{"compound": "caesium silver indium bromide (Cs2AgInBr6)", "space_group": "No. 139", "system": "Va(Cs)[0] center, relative to the pure elements, supercell of 30 atoms", "method": "DFT (PBE)", "formation energy E_f [eV]": 4.6}